## ScGaTa2O8 (No. 8)
r²SCAN results
heat of formation: -3.07 eV/atom

## LaMnTiSi2 (I-4m2)
r²SCAN results
remark: doubtful
D(E) averaged from about 0.2 eV below to about 0.2 eV above EF: 0.676 states/eV per atom
spin polarization P close to the Fermi level: -41.03 %
polycrystalline shear modulus in the Voigt-Reuss-Hill approximation: 59.16 GPa
Young's modulus E in the Hill approximation: 146.1 GPa
elastic stiffness c11: 150.6 GPa
elastic stiffness c12: 62.23 GPa

## Au6InSb (No. 139)
r²SCAN results
lowest optical-branch frequency at the BZ center (negative for an imaginary mode): 27.41 1/cm

## MnIrNiAl (No. 47)
HSE06 results
remark: doubtful: it relaxed to a cell whose proportions differ from the given one's by over 8%
D(E) averaged from about 0.2 eV below to about 0.2 eV above EF: 0.144 states/eV per atom
spin polarization P close to the Fermi level: 79.81 %
maximum local spin moment: 4.072 μ_B